Computed values

Task: estimate the GGA-PBE result for the (110) surface of YPbPS (P4/mmm) (11.5 Å film) (remark: doubtful).
Answer: density of states within about 0.2 eV of the Fermi level 0.092 states/eV per atom

Q: What does GGA-PBEsol give for CsZrBr3 (P63/mmc)?
A: The density of states within about 0.2 eV of the Fermi level is 0.506 states/eV per atom.